Simulation summary

Crystal, Space group, System, Method, Remark, Ionization potential [eV]
SnSiO4, C2221, "(110) surface, 15.3 Å film", PBEsol, -, 8.32
trigonal In6PN5, P31m, "(10-10) surface, 16.4 Å thick layer", PBEsol, -, 5.03
rhombohedral GeCr2SiTe6, R3, "ultrathin sheet, N = 4 layers", PBE+D3(BJ), -, 4.85
In2PAs, P3m1, "(11-20) surface, 4.2 Å film", HSE06@PBE, -, 5.81
rhombohedral Sb2Te3, R-3m, "ultrathin sheet, N = 2 layers", r2SCAN+rVV10, -, 4.73
trigonal MoSSe, P-3m1, "ultrathin sheet, N = 5 layers", PBE+D3(BJ), doubtful, 4.57
Bi2Sb2SeSTe4, -, ultrathin sheet, PBEsol, doubtful, 4.96
tetragonal KCdSb, P4/nmm, "(100) surface, 11.9 Å thick layer", PBEsol, -, 3.34